DFT results

When triclinic Rb2TlTiI6 (P-1) is calculated with r2SCAN+U+rVV10, the m_e* is 11.00 mₑ.

When triclinic CaBi7Ti6O24 (P1) is calculated with DFT (r2SCAN), the m_e* is 4.30 mₑ.

When cubic Ca3YAs3 (P2_13) is calculated with DFT (r2SCAN), the m_e* is 2.60 mₑ.

We ran r2SCAN+rVV10 on monoclinic Sr2(O2)Br3 (C2/m) and found that its m_e* is 29.00 mₑ.

We ran r2SCAN+U+rVV10 on MoOF (P3m1) and found that its m_e* is 3.50 mₑ.

We ran DFT (r2SCAN) on orthorhombic AcMgH5 (Cmcm) and found that its m_e* is 0.40 mₑ.

We ran DFT (r2SCAN) on rhombohedral Ca2AcBiO6 (R3) and found that its m_e* is 0.72 mₑ.

We ran r2SCAN+rVV10 on orthorhombic Ba2FeSe3 (Pnma) and found that its m_e* is 15.00 mₑ.